transition-state theory on optB88-vdW//r2SCAN+rVV10 run on amorphous Si3N4 with 4.3 NH2 and 4.3 NH per nm², reaction N-H* + MoO2Cl2 → N-MoO2Cl* + HCl at a full inhibitor layer of butanoic acid (bound by nPrCOOH + NH2* → C4H7O2* + NH3; 4.3 per nm²), less one molecule per cell,, 1.16 nm² cell, gas at 10 Pa (remark: not checked against measurements; its edge-sharing tetrahedra may be unusually reactive; one patch of a glass that a learned potential made; the slab has a lower form; with estimated vibrations) finished: Arrhenius Ea of the reaction from the adsorbed state at 400 °C = 1.42 eV, log10 of the rate constant from the adsorbed state in s⁻¹ at 400 °C = 2.6, base-10 logarithm of the reverse rate coefficient in s⁻¹ at 400 °C = 10.6, log10 of the reactive sticking coefficient at 400 °C = -8.6
optB88-vdW//r2SCAN+rVV10 run on Al2O3 (amorphous, bare surface), HfCl4 adsorbed, 1.11 nm² of surface per supercell (remark: not checked against measurements; one patch of a glass that a learned potential made) finished: molecular E_ads, negative for exothermic adsorption = -2.88 eV
DFT (r2SCAN) run on H at the coincidence interface of Cu(111) with Ta-terminated WC-type TaN(0001), one solute atom per 0.66 nm², matched at 4:3 surface cells, rotated by 30°, TaN strained by -0.6% and -0.6% (remark: not checked against measurements; an idealized interface, with no sites tried inside the TaN) finished: lowest segregation energy, referenced to an interstitial site in bulk Cu (negative values favour segregation) = -0.62 eV
B3LYP-D4/C-PCM run on first transition state for In–N bond cleavage in In(OH)2(H2O)-NHIn(OH)2(H2O) (InN cluster model) by HF in water, 3 further explicit waters, etchant at 1 mol/L, a path on which the metal first binds the new group; at this point: In-F forms finished: length of the In–N bond to the leaving group = 2.156 Å, abs(ν_imag) = 105 1/cm, In-F distance (forming bond) = 2.799 Å, forming bond–leaving group bond angle = 79 degrees
ωB97M-V//ωB97X-D3(BJ) run on electron-attachment-induced fragmentation of vapor-phase TeCl2 into TeCl⁻ and neutral Cl (remark: not checked against measurements) finished: 0 K thermochemical threshold energy = 0.21 eV
RPBE on r2SCAN+rVV10 geometries run on isolated Pd atom on suspended defect-free graphene, strained 4% biaxially in tension (remark: not checked against measurements) finished: through-sheet diffusion barrier from where the atom lands = 9.43 eV
hybrid DFT (HSE06) run on Si(001)/nitrided SiO2/HfO2 stack, N atom (bonded to 1 Si at 1.73 Å and 3 Hf at 2.23 to 2.42 Å; 0.3 Å into the amorphous HfO2 from the SiO2/HfO2 interface nearest the channel's upper face) in a stack (remark: one small model of the interface) finished: ground-state intrinsic atomic orbital (IAO) charge on the nitrogen atom = -1.08 e
PBEsol ΔSCF on HSE06 geometries run on SiO2/4H-SiC(11-20), C atom (bonded to 1 F at 1.42 Å and 3 Si at 1.85 to 1.89 Å; bonded to the added F; 0.8 Å into the 4H-SiC from the interface) at a C dangling bond (backed by three Si) with added F (charge 0; 0.2 Å into the 4H-SiC from the interface) in a stack (remark: atoms' shifts narrowly missed their lab check; one small model of the interface) finished: XPS binding-energy shift of C 1s from the same atom's defect-free value = 1.77 eV, contribution of initial-state effects to the carbon 1s XPS shift compared with the same atom without the defect = 1.81 eV, final-state contribution to the C 1s core-level shift relative to the same atom without the defect = -0.04 eV
optB88-vdW//rev-vdW-DF2 run on AlHBr2* → AlHBr* + Br* on the Al-terminated Al3Ta(110) surface (remark: this method puts whole depositions too far uphill) finished: reaction energy at infinite separation of the adsorbed species = 0.54 eV
DFT (r2SCAN) run on an O vacancy holding one H in amorphous In-Ga-Zn oxide (In:Ga:Zn = 1:1:4) (remark: a learned potential made the glass; not checked against measurements) finished: standard deviation over vacancy sites of the energy change per H on trapping H from H2 gas, charge 0 for the empty and +1 for the filled vacancy, Fermi level at the conduction band minimum (CBM) = 0.20 eV, standard deviation over vacancy sites of the energy change per H on trapping H from H2 gas, charge +2 for the empty and +1 for the filled vacancy, Fermi level at the conduction band minimum (CBM) = 0.22 eV
rev-vdW-DF2 run on a 4-atom Ag cluster on bare MgO(100), lowest form found, unreacted with the surface (remark: the same calculation in r2SCAN+rVV10 missed its lab check) finished: per-atom dissociation energy of the supported cluster into isolated adatoms = 0.96 eV, detachment energy of one atom to an isolated adatom = 1.59 eV, energy per metal atom referenced to the bulk phase of the metal = 1.24 eV, mean adsorption energy per atom relative to free atoms (positive = exothermic) = 1.53 eV, binding energy relative to separate adsorbed clusters of 2 and 2 atoms (positive if bound) = 0.74 eV
DFT (r2SCAN) run on GaAs in F-43m, ordered alloy with Be on 1 of 8 Ga sites, neutral Ga7BeAs8 cell of symmetry F-43m, in shear on (111) along [11-2], other stresses relaxed finished: strain energy at 1.4% shear strain = 0.5 meV atom⁻¹, strain energy at 3.5% shear strain = 2.7 meV atom⁻¹, strain energy at 7% shear strain = 10.6 meV atom⁻¹, strain energy at 10.5% shear strain = 23.2 meV atom⁻¹, strain energy at 14% shear strain = 40.3 meV atom⁻¹, strain energy at 17.5% shear strain = 61.3 meV atom⁻¹